Calculations on the initial uptake of tricarbonyl(trimethylenemethane)ruthenium after the inhibitor bis(dimethylamino)dimethylsilane (100 Pa; a full layer wherever it stays) on bare Mo(110) versus methylated amorphous SiO2 (a model of SiOCH), with 2.8 Si-CH3 and 1.4 OH per nm² (precursor at 10 Pa) with transition-state theory on rev-vdW-DF2//r2SCAN+rVV10 (no better than guessing on published processes) (remark: this method missed its lab check on sticking probabilities; first steps on ideal surfaces, not a film's selectivity; one patch of a glass that a learned potential made; the limits are for a further step that takes 1 s or no time; the slab may have a lower form; this approach missed its lab check on selectivity; uptake on Mo(110) may be too high; uptake on SiOCH may be too high) yield a lower estimate of log10 of the relative uptake rate, Mo(110) vs. SiOCH, at T = 150 °C of 20.7 and an upper bound on log10 of the uptake-rate ratio, Mo(110) to SiOCH, at 150 °C of 21.8.